DFT results

With r²SCAN+U+rVV10, we obtain for TlMnInBr4 in P21/m a mean spins with what they induce (Mn) of 5 μB.
With r2SCAN meta-GGA, we obtain for MnMoSe4 in P-6m2 a mean spins with what they induce (Mn) of 2.63 μB.
Calculations on Fe2SnSb2 in C2/c with r2SCAN meta-GGA yield a mean spins with what they induce (Fe) of 2.22 μB.
Calculations on Gd2Hf2O7 in C2/m with r2SCAN meta-GGA yield a mean spins with what they induce (Gd) of 7 μB.
With r²SCAN+U, we obtain for BaCaNiF6 in P-31c a mean spins with what they induce (Ni) of 2 μB.
With r²SCAN+rVV10, we obtain for Ni(C2H8N2)(C2O4) in C2/m a mean spins with what they induce (Ni) of 2 μB.
With r²SCAN+U, we obtain for MgFeGe2O6 in C2/c a mean spins with what they induce (Fe) of 4 μB.
With r2SCAN meta-GGA, we obtain for Zn4FeSe5 in R3m a mean spins with what they induce (Fe) of 3.81 μB.